Task: estimate the HSE06 (partly with r2SCAN force constants) + T-matrix and Boltzmann transport result for Sn on C's site in 4H-SiC (P63mc) (4H polytype, hexagonal (h) C site, charge +1, 1 unpaired electron, no free-carrier scattering, 1e20 defects/cm³, averaged over directions) (remark: the same calculation in r2SCAN missed its lab check on dopants that give free carriers; the defect's scattering is probably a little low; leaves out scattering by the defect's spin or reorientation; rough, as its electronic state depends on the k-points).
Answer: κ$_{ph}$ at T = 200 K 170 W/(m K), κ$_{ph}$ at T = 400 K 96.9 W/(m K) and κ$_{ph}$ at T = 600 K 72.7 W/(m K)